NiRhO4 (I41md) by r2SCAN+U => imaginary dielectric function ε<sub>2</sub> (interband only) at 3 eV 5.6, imaginary dielectric function ε<sub>2</sub> (interband only) at 5 eV 7.6
SnZr<sub>5</sub>Sb<sub>2</sub> (No. 140) by DFT (r2SCAN) => imaginary dielectric function ε<sub>2</sub> (interband only) at 3 eV 12, imaginary dielectric function ε<sub>2</sub> (interband only) at 5 eV 10
Ga<sub>3</sub>RuCo<sub>2</sub> (No. 123) by DFT (r2SCAN) => imaginary dielectric function ε<sub>2</sub> (interband only) at 3 eV 11, imaginary dielectric function ε<sub>2</sub> (interband only) at 5 eV 7.9
TiPtZn2 (P21/m) by DFT (r2SCAN) => imaginary dielectric function ε<sub>2</sub> (interband only) at 0.5 eV 60, imaginary dielectric function ε<sub>2</sub> (interband only) at 0.75 eV 62, imaginary dielectric function ε<sub>2</sub> (interband only) at 1 eV 39, imaginary dielectric function ε<sub>2</sub> (interband only) at 1.25 eV 30, imaginary dielectric function ε<sub>2</sub> (interband only) at 1.5 eV 27, imaginary dielectric function ε<sub>2</sub> (interband only) at 2 eV 22
ZnNi<sub>7</sub>As<sub>2</sub> (No. 139) by DFT (r2SCAN) => imaginary dielectric function ε<sub>2</sub> (interband only) at 3 eV 10, imaginary dielectric function ε<sub>2</sub> (interband only) at 5 eV 5.4
In<sub>2</sub>AgIr<sub>2</sub>Mg<sub>5</sub> (No. 127) by DFT (r2SCAN) => imaginary dielectric function ε<sub>2</sub> (interband only) at 0.5 eV 75, imaginary dielectric function ε<sub>2</sub> (interband only) at 0.75 eV 47, imaginary dielectric function ε<sub>2</sub> (interband only) at 1 eV 47, imaginary dielectric function ε<sub>2</sub> (interband only) at 1.25 eV 39, imaginary dielectric function ε<sub>2</sub> (interband only) at 1.5 eV 26, imaginary dielectric function ε<sub>2</sub> (interband only) at 2 eV 18
PtCoMn<sub>2</sub>N (No. 123) by DFT (r2SCAN) => imaginary dielectric function ε<sub>2</sub> (interband only) at 3 eV 16, imaginary dielectric function ε<sub>2</sub> (interband only) at 5 eV 8.4
AlCuPt<sub>2</sub>La (No. 119) by DFT (r2SCAN) => imaginary dielectric function ε<sub>2</sub> (interband only) at 0.5 eV 59, imaginary dielectric function ε<sub>2</sub> (interband only) at 0.75 eV 62, imaginary dielectric function ε<sub>2</sub> (interband only) at 1 eV 54, imaginary dielectric function ε<sub>2</sub> (interband only) at 1.25 eV 22, imaginary dielectric function ε<sub>2</sub> (interband only) at 1.5 eV 16, imaginary dielectric function ε<sub>2</sub> (interband only) at 2 eV 14
NbPd3Se4 (P-43m) by r2SCAN+rVV10 => imaginary dielectric function ε<sub>2</sub> (interband only) at 0.5 eV 35, imaginary dielectric function ε<sub>2</sub> (interband only) at 0.75 eV 13, imaginary dielectric function ε<sub>2</sub> (interband only) at 1 eV 5.7, imaginary dielectric function ε<sub>2</sub> (interband only) at 1.25 eV 6.8, imaginary dielectric function ε<sub>2</sub> (interband only) at 1.5 eV 14, imaginary dielectric function ε<sub>2</sub> (interband only) at 2 eV 3.6
ZnAuPdBa (No. 160) by DFT (r2SCAN) => imaginary dielectric function ε<sub>2</sub> (interband only) at 3 eV 8.2, imaginary dielectric function ε<sub>2</sub> (interband only) at 5 eV 4.5
Mg<sub>6</sub>CaSr (No. 38) by DFT (r2SCAN) => imaginary dielectric function ε<sub>2</sub> (interband only) at 0.5 eV 124, imaginary dielectric function ε<sub>2</sub> (interband only) at 0.75 eV 56, imaginary dielectric function ε<sub>2</sub> (interband only) at 1 eV 30, imaginary dielectric function ε<sub>2</sub> (interband only) at 1.25 eV 23, imaginary dielectric function ε<sub>2</sub> (interband only) at 1.5 eV 15, imaginary dielectric function ε<sub>2</sub> (interband only) at 2 eV 7.2
MgPtIn5 (P4/mmm) by DFT (r2SCAN) => imaginary dielectric function ε<sub>2</sub> (interband only) at 0.5 eV 129, imaginary dielectric function ε<sub>2</sub> (interband only) at 0.75 eV 98, imaginary dielectric function ε<sub>2</sub> (interband only) at 1 eV 62, imaginary dielectric function ε<sub>2</sub> (interband only) at 1.25 eV 49, imaginary dielectric function ε<sub>2</sub> (interband only) at 1.5 eV 40, imaginary dielectric function ε<sub>2</sub> (interband only) at 2 eV 21
ZnCu<sub>3</sub>Sc<sub>2</sub> (No. 194) by DFT (r2SCAN) => imaginary dielectric function ε<sub>2</sub> (interband only) at 0.5 eV 91, imaginary dielectric function ε<sub>2</sub> (interband only) at 0.75 eV 64, imaginary dielectric function ε<sub>2</sub> (interband only) at 1 eV 37, imaginary dielectric function ε<sub>2</sub> (interband only) at 1.25 eV 30, imaginary dielectric function ε<sub>2</sub> (interband only) at 1.5 eV 20, imaginary dielectric function ε<sub>2</sub> (interband only) at 2 eV 16
IrNiLa (No. 187) by DFT (r2SCAN) => imaginary dielectric function ε<sub>2</sub> (interband only) at 3 eV 19, imaginary dielectric function ε<sub>2</sub> (interband only) at 5 eV 8.0
PtMgSr<sub>2</sub>O<sub>6</sub> (No. 148) by DFT (r2SCAN) => imaginary dielectric function ε<sub>2</sub> (interband only) at 3 eV 0.19, imaginary dielectric function ε<sub>2</sub> (interband only) at 5 eV 4.1
Zn<sub>3</sub>PdMg<sub>2</sub> (No. 166) by DFT (r2SCAN) => imaginary dielectric function ε<sub>2</sub> (interband only) at 0.5 eV 51, imaginary dielectric function ε<sub>2</sub> (interband only) at 0.75 eV 43, imaginary dielectric function ε<sub>2</sub> (interband only) at 1 eV 32, imaginary dielectric function ε<sub>2</sub> (interband only) at 1.25 eV 28, imaginary dielectric function ε<sub>2</sub> (interband only) at 1.5 eV 30, imaginary dielectric function ε<sub>2</sub> (interband only) at 2 eV 20
Nb<sub>3</sub>Ta<sub>2</sub>B<sub>6</sub> (No. 65) by DFT (r2SCAN) => imaginary dielectric function ε<sub>2</sub> (interband only) at 3 eV 15, imaginary dielectric function ε<sub>2</sub> (interband only) at 5 eV 12
ZrYB<sub>4</sub> (No. 71) by DFT (r2SCAN) => imaginary dielectric function ε<sub>2</sub> (interband only) at 0.5 eV 8.8, imaginary dielectric function ε<sub>2</sub> (interband only) at 0.75 eV 16, imaginary dielectric function ε<sub>2</sub> (interband only) at 1 eV 10, imaginary dielectric function ε<sub>2</sub> (interband only) at 1.25 eV 5.8, imaginary dielectric function ε<sub>2</sub> (interband only) at 1.5 eV 6.6, imaginary dielectric function ε<sub>2</sub> (interband only) at 2 eV 12
CuPt<sub>4</sub>W (No. 12) by DFT (r2SCAN) => imaginary dielectric function ε<sub>2</sub> (interband only) at 0.5 eV 90, imaginary dielectric function ε<sub>2</sub> (interband only) at 0.75 eV 61, imaginary dielectric function ε<sub>2</sub> (interband only) at 1 eV 54, imaginary dielectric function ε<sub>2</sub> (interband only) at 1.25 eV 42, imaginary dielectric function ε<sub>2</sub> (interband only) at 1.5 eV 35, imaginary dielectric function ε<sub>2</sub> (interband only) at 2 eV 25
AuRh<sub>5</sub>Ti<sub>2</sub> (No. 55) by DFT (r2SCAN) => imaginary dielectric function ε<sub>2</sub> (interband only) at 0.5 eV 53, imaginary dielectric function ε<sub>2</sub> (interband only) at 0.75 eV 46, imaginary dielectric function ε<sub>2</sub> (interband only) at 1 eV 38, imaginary dielectric function ε<sub>2</sub> (interband only) at 1.25 eV 36, imaginary dielectric function ε<sub>2</sub> (interband only) at 1.5 eV 41, imaginary dielectric function ε<sub>2</sub> (interband only) at 2 eV 41
SnPd<sub>7</sub>Sb<sub>2</sub>Te<sub>2</sub> (No. 139) by DFT (r2SCAN) => imaginary dielectric function ε<sub>2</sub> (interband only) at 3 eV 8.1, imaginary dielectric function ε<sub>2</sub> (interband only) at 5 eV 5.6
Pt<sub>3</sub>Y<sub>2</sub>P (No. 69) by DFT (r2SCAN) => imaginary dielectric function ε<sub>2</sub> (interband only) at 3 eV 11, imaginary dielectric function ε<sub>2</sub> (interband only) at 5 eV 7.2
CaRu2GeSi (I4mm) by DFT (r2SCAN) => imaginary dielectric function ε<sub>2</sub> (interband only) at 3 eV 11, imaginary dielectric function ε<sub>2</sub> (interband only) at 5 eV 8.5
Sn<sub>3</sub>Ni<sub>4</sub>Sr<sub>2</sub>Ge (No. 115) by DFT (r2SCAN) => imaginary dielectric function ε<sub>2</sub> (interband only) at 3 eV 7.1, imaginary dielectric function ε<sub>2</sub> (interband only) at 5 eV 6.0